stannite Cu2HgSiTe4 (I-42m): theory against experiment

Lattice constant c. Calculations give 11.94 Å with PBE, 11.77 Å with PBEsol, 11.92 Å with HSE06 and 11.84 Å with r2SCAN. In the lab it is 11.831 Å (stannite, 300 K) and 11.835 Å (tetragonal).

Lattice constant a. Calculations give 6.113 Å with PBEsol, 6.223 Å with PBE, 6.152 Å with r2SCAN and 6.152 Å with HSE06. In the lab it is 6.092 Å (tetragonal) and 6.095 Å (tetragonal).

Melting point. Calculations give 784.4 K with r2SCAN. Experiment gives 625 °C, or 898 K (tetragonal, congruent).

Density. Calculations give 6.552 g/cm³ with PBEsol, 6.418 g/cm³ with r2SCAN, 6.61 g/cm³ with HSEsol, 6.378 g/cm³ with HSE06, 6.44 g/cm³ with r2SCANh and 6.53 g/cm³ with r2SCAN+rVV10. In the lab it is 6.551 g/cm³ (stannite, 300 K, X-ray) and 6.5416 g/cm³ (tetragonal, calculated from X-ray cell).